First-principles data

formula & space group & system & method & ΔE vs. the undeformed cell [meV/atom] & mean biaxial stress (tension positive) [GPa] \\
\hline
rhombohedral Li₂TaNbO₆ & R3̄, no. 148 & biaxial ε_∥ = -1.2%, (0001) plane & PBEsol & 2.745 & -3.050 \\
cubic perovskite CsCaF3 & Pm-3m & +2% biaxial strain in the (001) plane & MACE-MPA-0+D3(BJ) (machine-learned potential) & 4.752 & 1.933 \\
rhombohedral BaB₂ZrO₆ & R3̄, no. 148 & biaxial ε_∥ = -1%, (0001) plane & PBEsol & 1.695 & -1.966 \\
TiSi2O6 & C2 & +1.5% biaxial strain in the (001) plane, other dimensions held & PBE & 1.566 & 1.133 \\